Simulation summary

When Hg3ZnSe2Te2 (R3m, rhombohedral) (on the lattice of Cd3ZnSe2Te2) is calculated with PET-OMat-S (machine-learned potential), the bulk modulus is 42 GPa.
We ran GFN1-xTB (tight binding) on Al6PAs5 (R3, rhombohedral) and found that its bulk modulus is 67 GPa.
When TlInS (C2/m) is calculated with PET-MAD-S 1.6 (machine-learned potential), the bulk modulus is 26 GPa.
We ran MACE-MPA-0 (machine-learned potential) on BeMgHgSe3 (Cm, monoclinic) and found that its bulk modulus is 53 GPa.
We ran MACE-MPA-0 (machine-learned potential) on beta-FeSi2 and found that its bulk modulus is 157 GPa. Measurements on FeSi2 (Cmce) find a bulk modulus of 243.5 GPa.
When Ca4P2ClI (R-3m, rhombohedral) is calculated with PET-OMat-S+D3(BJ) (machine-learned potential), the bulk modulus is 39 GPa.
When MgHgPb2As4 (I-4, tetragonal) (on the lattice of MgHgSn2As4) is calculated with MACE-MPA-0 (machine-learned potential), the bulk modulus is 57 GPa.
When CsNa2Sb (Fm-3m, cubic) is calculated with PBEsol+D3, the bulk modulus is 20 GPa.
We ran SevenNet-l3i5 (machine-learned potential) on Pd2Ag3 (R-3m) and found that its bulk modulus is 119 GPa.
When MoCo2Pt (I4/mmm, tetragonal) is calculated with MACE-MPA-0 (machine-learned potential), the bulk modulus is 270 GPa.
We ran r2SCAN on Hf3V3GeSi2 (P-62m) and found that its bulk modulus is 147 GPa.
When HfZrSiP (P-6m2) is calculated with PBEsol, the bulk modulus is 134 GPa.
When AlInN2 (P3m1, trigonal) is calculated with PET-OMat-S+D3(BJ) (machine-learned potential), the bulk modulus is 156 GPa.
When SrCu3O4 (Cmmm, orthorhombic) is calculated with MACE-MPA-0 (machine-learned potential), the bulk modulus is 74 GPa.
When Cs2SnBr4I2 (I4/mmm) is calculated with r2SCAN, the bulk modulus is 11 GPa.
We ran PET-OMat-S (machine-learned potential) on Ba2CoAgN (P4/mmm, tetragonal) and found that its bulk modulus is 56 GPa.
When B2CS (I-42d) is calculated with SevenNet-0 (machine-learned potential), the bulk modulus is 183 GPa.
We ran PBEsol on spinel CdGa2O4 (Fd-3m) (at 4 GPa) and found that its bulk modulus is 190 GPa.
When Sr4CaO5 (I4/m, tetragonal) is calculated with r2SCAN, the bulk modulus is 97 GPa.
When VPO5 (P4/nmm, tetragonal) (started as P4/nmm) is calculated with HSE06 (remark: doubtful: it relaxed to a cell whose proportions differ from the given one's by over 8%), the bulk modulus is 47 GPa.
We ran HSE06 on MgHf2C (R3m) and found that its bulk modulus is 104 GPa.
We ran r2SCAN on Ti2FePtCo2Al2 (P-4m2, tetragonal) (remark: doubtful) and found that its bulk modulus is 185 GPa.
When FeInSi2 (Cmcm, orthorhombic) is calculated with SevenNet-0 (machine-learned potential) (remark: doubtful: it relaxed to a cell whose proportions differ from the given one's by over 8%), the bulk modulus is 106 GPa.
We ran vdW-DF2 on Ti2PSn (P63/mmc, hexagonal) and found that its bulk modulus is 86 GPa.
When MoCd6 (Fm-3m, cubic) is calculated with PET-OMat-S (machine-learned potential), the bulk modulus is 72 GPa.
When Zr2SnB (R-3m, rhombohedral) is calculated with MACE-MPA-0 (machine-learned potential), the bulk modulus is 70 GPa.
We ran PET-OMAD-S (machine-learned potential) on Sc6C (P-31m) and found that its bulk modulus is 51 GPa.
We ran r2SCAN on Mo2IrAg2Pt3 (Pmm2, orthorhombic) and found that its bulk modulus is 244 GPa.
We ran PET-OMAD-S (machine-learned potential) on TaNbC2 (C2/m) and found that its bulk modulus is 240 GPa.
We ran HSE06 on Cs2TiWN4 (I-4, tetragonal) and found that its bulk modulus is 80 GPa.
We ran PBEsol on CsCuF6 (R-3, rhombohedral) and found that its bulk modulus is 12 GPa.
We ran SevenNet-l3i5 (machine-learned potential) on V5CuFe4 (P4/mmm, tetragonal) (remark: doubtful: it relaxed to a cell whose proportions differ from the given one's by over 8%) and found that its bulk modulus is 168 GPa.